Simulation summary

When NaCuO (I4/mmm) (uniaxial strain ε = -1.5% along [100]) is calculated with CHGNet 0.3.0+D3(BJ) (machine-learned potential), the elastic strain energy is 0.475 meV atom⁻¹ and the uniaxial stress (tension positive) is -0.688 GPa.
We ran PET-OMAD-S (machine-learned potential) on LiScAs2O7 (C2) (uniaxial strain ε = -2.4% along [100]) and found that its elastic strain energy is 2.153 meV atom⁻¹ and its uniaxial stress (tension positive) is -2.254 GPa.